Task: estimate the r2SCAN + transition-state theory with r2SCAN vibrations result for V_Si on Si-terminated C11b MoSi2(112) (lowest-energy surface reconstruction found within the (1×1) cell) (remark: this method missed its lab check on pure metals' adatoms; may depend on the cell's size; this form of the face wouldn't be stable in equilibrium; may not be converged with the cell's size).
Answer: common logarithm of the surface mass-transport product δD (cm³/s) across [11-1] in stoichiometric material at 100 °C -25.3, common logarithm of the surface mass-transport product δD (cm³/s) across [11-1] in stoichiometric material at 300 °C -19.9 and common logarithm of the surface mass-transport product δD (cm³/s) across [11-1] in stoichiometric material at 400 °C -18.5